First-principles data

We ran HSE06 ΔSCF on r²SCAN+rVV10 geometries on a surface Al atom (bonded to F and 3 N; 1.8 Å below the adsorbate-free surface's top heavy atom; Al-F 1.66 Å, Al-N 1.87 to 1.90 Å; one of 2 alike) beside intact adsorbed AlCl3 on AlN(0001), with three F for every four top Al atoms (coverage 1.00 per nm²) (remark: its lab check passed, but had no case like this; the slab has an unscreened polarization field; partly dissociated, with a bond stretched by over 18%; the slab's own field lowers the top's lines by roughly 0.55 eV against the substrate's; at best metastable, as a reacted form is lower; a bond of the surface opens) and found that its ΔBE(Al 2p3/2) vs. the substrate peak is -0.48 eV.
When a surface Al atom (bonded to 2 F and 3 O; 1.1 Å below the adsorbate-free surface's top heavy atom) beside reacted CH2 (turned into CH2F (with F from the slab, on Al)) on fluorinated α-Al2O3(0001) surface with 15.3 bridging F atoms per nm² (θ = 0.73 nm⁻²) is calculated with PBEsol ΔSCF on r²SCAN+rVV10 geometries (remark: its lab check passed, but had no case like this; other products may be lower), the ΔBE(Al 2p3/2) vs. the substrate peak is 0.43 eV.